Computed values

## the (22-47)[1-100] symmetric tilt grain boundary in hcp Ru
DFT (r2SCAN) results
nearest-neighbor Ru-Ru distance (shortest): 2.28 angstrom